DFT results

Ba2Pt3AuSb4 (P-4m2) by r²SCAN+rVV10 => enthalpy of formation -0.8 eV/atom
hexagonal gadolinium indate by r²SCAN => indium 5p occupation number per atom 0.7, band center ε_5p − E_VBM of occupied In states -2.90 eV, oxygen 2p occupation number per atom 4.9, band center ε_2p − E_VBM of occupied O states -1.78 eV
NaCo(SO4)F·2H2O (P21/m) by r²SCAN+U => Bader volume averaged over Na sites 8.7 Å3, Bader volume averaged over Co sites 9.2 Å3, Bader volume averaged over H sites 1.8 Å3, Bader volume averaged over S sites 3.5 Å3, Bader volume averaged over O sites 15.6 Å3, Bader volume averaged over F sites 14.2 Å3
ZrPd2Au (Pmmn) by r²SCAN => Zr 4d projected DOS at the Fermi level (states/eV per Zr atom) 0.73, Pd 4d projected DOS at the Fermi level (states/eV per Pd atom) 0.14, Au 5d projected DOS at the Fermi level (states/eV per Au atom) 0.079
Na4Ac3SbS8 (R-3m) by r²SCAN+rVV10 => electron density-of-states effective mass 0.75 mₑ, 300 K effective density of conduction-band states N_C 1.6e+19 cm^-3, gap to the next-higher conduction band 0.79 eV, hole effective mass 0.89 mₑ, hole DOS mass m_dh 3.2 mₑ, effective density of states in the valence band at 300 K 1.4e+20 cm^-3
LiY2CrO6 (P21/c) by r²SCAN+U => average chromium spin moment with its induced spin polarisation included 1 Bohr magnetons
KPb2NpBr8 (P2/m) by r²SCAN+U => enthalpy of formation -1.5 eV/atom
Y6Co2Ir (C2/m) by r²SCAN => electron population outside the atomic regions per formula unit 0.32
CaPd4Ag (F-43m) by r²SCAN => Bader volume averaged over Ca sites 12.7 Å3, Bader volume averaged over Pd sites 18.3 Å3, Bader volume averaged over Ag sites 19.7 Å3
LiCdInBr4 (P21/m) by r²SCAN+rVV10 => electric field gradient (EFG) V_zz at lithium nuclei -0.019 ×10²¹ V/m², EFG asymmetry (Li) 0.99, size of the Li NMR quadrupolar coupling C_Q 0.018 MHz, highest ν_NQR(Li) 0.010 MHz, electric field gradient (EFG) V_zz at cadmium nuclei -9.80 ×10²¹ V/m², EFG asymmetry (Cd) 0.41
ZnFeGe2O6 (C2/c) by r²SCAN+U => cell volume per atom 11 Å^3/atom
TlScP2S6 (Fdd2) by r²SCAN+rVV10 shifted to the HSE06 gap => direct absorption onset at α = 1 μm⁻¹ 3.31 eV, calculated blueshift of the absorption onset from the bandgap 0.03 eV, direct absorption onset at α = 10 μm⁻¹ 3.53 eV, direct optical absorption coefficient α at λ = 589 nm 0.00 per μm, ideal PCE at 0.5 μm absorber thickness (direct transitions only) 2.2 %
V2F7 (C2/c) by r²SCAN+U shifted to the HSE06 gap => n(0) 1.59, electronic contribution to the dielectric constant 2.51, index of refraction n for 589 nm light 1.62, Δn(λ → ∞) 0.136, 589 nm birefringence 0.149, ν_d 16
LiYbSb (Pnma) by HSE => calculated direct band gap 0.50 eV, calculated band gap with SOC 0.33 eV, calculated smallest same-k valence-to-conduction gap with SOC 0.33 eV
C8H12Cu2O8P2 (P21/c) by r²SCAN+rVV10 => calculated bandgap 1.4 eV
Nb14RhPd (Cmmm) by r²SCAN => real part of the relative permittivity at 633 nm -12, ε″(633 nm) 27